crystal; space group; system; functional; remark; substitution energy E_sub [eV]
W; Pm3̄n; Ca_W (12-fold site), on 1 of 32 sublattice sites; MS0; doubtful: it includes the strain energy of another functional's geometry; 5.38
MgScZnIn; F4̄3m; Ag_Mg, on 1 of 8 sublattice sites; PET-OMat-S (machine-learned potential); -; -0.04
Mg₂CuInS₄; I4̄2m; Bi_S, on 1 of 16 sublattice sites; DFT-HSE06; doubtful: it includes the strain energy of another functional's geometry; 3.63
Ag₂Sn₃Se₈; C2/m; Al_Sn (site 2 of 2), on 1 of 6 sublattice sites; rSCAN; doubtful: it includes the strain energy of another functional's geometry; -0.82
CrPd₉Au₂; P4/mmm; Zn_Au, on 1 of 4 sublattice sites; DFT-HSE06; "not the ground state; doubtful"; -1.33
Ta₂O₅; Cmmm; Nb_Ta, on 1 of 8 sublattice sites; DFT-r2SCAN; -; 0.62
Nb₃MnSe₆; P6₃22; S_Se, on 1 of 24 sublattice sites; DFT-PBEsol; -; -0.51
Ca₂Mg₃Ir; P6₃/mmc; Na_Ca, on 1 of 12 sublattice sites; SG4; -; 0.70
Y₃Pd₂; R3̄; Zr_Y (10-fold site), on 1 of 18 sublattice sites; SG4; doubtful: it includes the strain energy of another functional's geometry; 0.60
gamma-MoC; P6̄m2; In_Mo, on 1 of 18 sublattice sites; r2SCAN+SOC; doubtful: it includes the strain energy of another functional's geometry; 5.18
TiMoC; I4₁md; W_Mo, on 1 of 10 sublattice sites; r2SCAN+D3(BJ)-ATM; -; 0.10
rock-salt PbSe; Fm-3m; Na substituting for Pb, 1 in 16; DFT-r2SCAN; -; -0.51